According to PET-OMAD-S (machine-learned potential), tetragonal BiSnGa in I4mm, #107 has a shear modulus (Hill average) of 7.20 GPa, a Young's modulus (Hill average) of 20.69 GPa, an elastic constant C11 of 68.37 GPa, an elastic constant C12 of 52.99 GPa, an elastic constant C13 of 49.56 GPa and an elastic constant C33 of 54.78 GPa.
At the MACE-MPA-0 (machine-learned potential) level, monoclinic CdCu₂SiS₃Se in Cm, #8 shows a shear modulus (Hill average) of 24.28 GPa, a Young's modulus (Hill average) of 64.79 GPa, a Poisson's ratio (Hill average) of 0.334, a longitudinal speed of sound in a polycrystal of 4.663 km/s, a transverse speed of sound in a polycrystal of 2.328 km/s and an elastic Debye temperature of 284.1 K.
At the SevenNet-0 (machine-learned potential) level, LiPd2 in Fd-3m shows a shear modulus (Hill average) of 33.68 GPa, a Young's modulus (Hill average) of 92.22 GPa, an elastic constant C11 of 139.3 GPa, an elastic constant C12 of 106.5 GPa, an elastic constant C44 of 54.33 GPa and a Poisson's ratio (Hill average) of 0.369.
According to GFN1-xTB (tight binding), Al4NPAs2 in P3m1 has a shear modulus (Hill average) of 27.06 GPa, a Young's modulus (Hill average) of 72.18 GPa, an elastic constant C11 of 114.5 GPa, an elastic constant C12 of 58.92 GPa, an elastic constant C13 of 43.05 GPa and an elastic constant C33 of 132.6 GPa.
According to MACE-MPA-0 (machine-learned potential), monoclinic Zn₄Cd₂Sc₈AlMg in P2/m, #10 has a shear modulus (Hill average) of 34.81 GPa, a Young's modulus (Hill average) of 87.83 GPa, a Poisson's ratio (Hill average) of 0.262, a longitudinal speed of sound in a polycrystal of 4.840 km/s, a transverse speed of sound in a polycrystal of 2.749 km/s and an elastic Debye temperature of 334.0 K.
At the SevenNet-l3i5 (machine-learned potential) level, rhombohedral HfY₂MgO₆ in R-3, #148 shows a shear modulus (Hill average) of 61.91 GPa, a Young's modulus (Hill average) of 153.9 GPa, an elastic constant C11 of 289.6 GPa, an elastic constant C12 of 115.4 GPa, an elastic constant C13 of 29.78 GPa and an elastic constant C33 of 108.9 GPa.
According to SevenNet-l3i5 (machine-learned potential), tetragonal Ga₅Co₄Fe in P4/mmm, #123 has a shear modulus (Hill average) of 56.66 GPa, a Young's modulus (Hill average) of 153.1 GPa, an elastic constant C11 of 216.1 GPa, an elastic constant C12 of 150.2 GPa, an elastic constant C13 of 148.3 GPa and an elastic constant C33 of 215.1 GPa.
At the PET-MAD-S 1.6 (machine-learned potential) level, orthorhombic Zn₃CdMgSe₅ in Imm2, #44 shows a shear modulus (Hill average) of 23.38 GPa, a Young's modulus (Hill average) of 61.45 GPa, a Poisson's ratio (Hill average) of 0.314, a longitudinal speed of sound in a polycrystal of 4.189 km/s, a transverse speed of sound in a polycrystal of 2.180 km/s and an elastic Debye temperature of 249.9 K.
According to GFN1-xTB (tight binding), rhombohedral CSi₅ in R32, #155 has a shear modulus (Hill average) of 53.74 GPa, a Young's modulus (Hill average) of 137.7 GPa, an elastic constant C11 of 182.1 GPa, an elastic constant C12 of 72.36 GPa, an elastic constant C13 of 58.95 GPa and an elastic constant C33 of 200.9 GPa.
At the PET-OMAD-S (machine-learned potential) level, cubic Ag₃PS₄ in P-43m, #215 shows a shear modulus (Hill average) of 18.62 GPa, a Young's modulus (Hill average) of 50.93 GPa, an elastic constant C11 of 81.41 GPa, an elastic constant C12 of 55.54 GPa, an elastic constant C44 of 23.76 GPa and a Poisson's ratio (Hill average) of 0.368.
At the BEEF-vdW level, ZrMnRhGe in F-43m (on the lattice of TiMnRhGe) shows a shear modulus (Hill average) of 112.9 GPa, a Young's modulus (Hill average) of 299.3 GPa, an elastic constant C11 of 436.9 GPa, an elastic constant C12 of 210.2 GPa and an elastic constant C44 of 112.6 GPa.
According to PET-OMat-S (machine-learned potential), tetragonal Ni₂PtFe in P4/mmm, #123 has a shear modulus (Hill average) of 94.81 GPa, a Young's modulus (Hill average) of 238.3 GPa, an elastic constant C11 of 249.7 GPa, an elastic constant C12 of 129.3 GPa, an elastic constant C13 of 119.4 GPa and an elastic constant C33 of 233.8 GPa.
At the PET-OMat-S (machine-learned potential) level, Rh6Cu3AlIn2 in C2/m shows a shear modulus (Hill average) of 59.93 GPa, a Young's modulus (Hill average) of 160.9 GPa, a Poisson's ratio (Hill average) of 0.343, a longitudinal speed of sound in a polycrystal of 4.966 km/s, a transverse speed of sound in a polycrystal of 2.428 km/s and an elastic Debye temperature of 333.0 K.
According to PET-MAD-S 1.6+D3(BJ) (machine-learned potential), trigonal IrSF in P3m1, #156 has a shear modulus (Hill average) of 28.89 GPa, a Young's modulus (Hill average) of 73.23 GPa, an elastic constant C11 of 165.2 GPa, an elastic constant C12 of 56.66 GPa, an elastic constant C13 of 25.50 GPa and an elastic constant C33 of 42.41 GPa.
According to PBEsol, CsGeBiI6 in P312 has a shear modulus (Hill average) of 3.15 GPa, a Young's modulus (Hill average) of 8.51 GPa, an elastic constant C11 of 17.24 GPa, an elastic constant C12 of 9.17 GPa and an elastic constant C13 of 7.93 GPa.
At the PET-OMAD-S (machine-learned potential) level, tetragonal Al₅Rh₄Ta in P4/mmm, #123 shows a shear modulus (Hill average) of 95.82 GPa, a Young's modulus (Hill average) of 244.9 GPa, an elastic constant C11 of 309.4 GPa, an elastic constant C12 of 114.5 GPa, an elastic constant C13 of 138.0 GPa and an elastic constant C33 of 256.2 GPa.
At the MACE-MPA-0 (machine-learned potential) level, orthorhombic CrTaTi in Imma, #74 shows a shear modulus (Hill average) of 52.23 GPa, a Young's modulus (Hill average) of 141.9 GPa, a Poisson's ratio (Hill average) of 0.359, a longitudinal speed of sound in a polycrystal of 4.839 km/s, a transverse speed of sound in a polycrystal of 2.272 km/s and an elastic Debye temperature of 306.3 K.
According to SevenNet-0 (machine-learned potential), tetragonal Cs₂TeO₄ in I4/mmm, #139 (remark: doubtful: it relaxed to a cell whose proportions differ from the given one's by over 8%) has a shear modulus (Hill average) of 18.98 GPa, a Young's modulus (Hill average) of 45.13 GPa, an elastic constant C11 of 105.6 GPa, an elastic constant C12 of 16.83 GPa, an elastic constant C13 of 12.83 GPa and an elastic constant C33 of 13.90 GPa.
According to PET-OMat-S (machine-learned potential), NaCaTlSi in F-43m has a shear modulus (Hill average) of 9.73 GPa, a Young's modulus (Hill average) of 26.62 GPa, an elastic constant C11 of 52.17 GPa, an elastic constant C12 of 23.97 GPa, an elastic constant C44 of 7.57 GPa and a Poisson's ratio (Hill average) of 0.367.
At the PET-OMat-S (machine-learned potential) level, trigonal GaAlHf₆N in P3m1, #156 shows a shear modulus (Hill average) of 63.83 GPa, a Young's modulus (Hill average) of 164.0 GPa, an elastic constant C11 of 220.6 GPa, an elastic constant C12 of 88.28 GPa, an elastic constant C13 of 78.13 GPa and an elastic constant C33 of 213.0 GPa.
At the MACE-MPA-0 (machine-learned potential) level, Ni8N in Fm-3m shows a shear modulus (Hill average) of 84.39 GPa, a Young's modulus (Hill average) of 224.7 GPa, an elastic constant C11 of 301.9 GPa, an elastic constant C12 of 181.8 GPa, an elastic constant C44 of 106.0 GPa and a Poisson's ratio (Hill average) of 0.331.
At the optB88-vdW level, rhombohedral TlSiP in R3m, #160 shows a shear modulus (Hill average) of 30.38 GPa, a Young's modulus (Hill average) of 76.77 GPa, an elastic constant C11 of 92.98 GPa, an elastic constant C12 of 33.74 GPa, an elastic constant C13 of 27.90 GPa and an elastic constant C33 of 124.3 GPa.
According to MACE-MPA-0 (machine-learned potential), trigonal Pd₂ScBaSb₂ in P-3m1, #164 has a shear modulus (Hill average) of 26.10 GPa, a Young's modulus (Hill average) of 68.08 GPa, an elastic constant C11 of 119.0 GPa, an elastic constant C12 of 48.58 GPa, an elastic constant C13 of 32.80 GPa and an elastic constant C33 of 74.82 GPa.
At the r2SCAN level, PdSnS in Pca21 shows a shear modulus (Hill average) of 50.64 GPa, a Young's modulus (Hill average) of 130.8 GPa, a Poisson's ratio (Hill average) of 0.291, a longitudinal speed of sound in a polycrystal of 4.866 km/s and a transverse speed of sound in a polycrystal of 2.642 km/s.